{"compound": "Ba2SeH2", "space_group": "I4/mmm, no. 139", "method": "HSE06 hybrid DFT", "theoretical band gap Eg [eV]": 2.96}
{"compound": "cadmium metavanadate (CdV2O6)", "space_group": "Amm2, no. 38", "method": "B3LYP", "theoretical band gap Eg [eV]": 3.67}
{"compound": "NbTi3Si4", "space_group": "Pm", "method": "HSE06 hybrid DFT", "theoretical band gap Eg [eV]": 0.00}
{"compound": "Au2Pt3", "space_group": "P-3m1, no. 164", "system": "under biaxial strain of +2% in the (11-20) plane", "method": "r²SCAN+rVV10", "theoretical band gap Eg [eV]": 0.00}
{"compound": "La2MgSiO6", "space_group": "I4/m, no. 87", "method": "DD-r²SCANH", "theoretical band gap Eg [eV]": 5.72}
{"compound": "Cd3Zn2S3Se2", "space_group": "R3m", "method": "DD-r²SCANH", "theoretical band gap Eg [eV]": 2.61}
{"compound": "Sc2O3", "space_group": "C2/m", "method": "DD-RSH-CAM", "theoretical band gap Eg [eV]": 7.09, "experiment": "Sc2O3 (bixbyite, Ia-3): band gap 6.3 eV"}
{"compound": "HfW2Si2C5", "space_group": "P3m1, no. 156", "system": "keeping the W2TiSi2C5 lattice", "method": "DFT (PBEsol)", "theoretical band gap Eg [eV]": 0.00}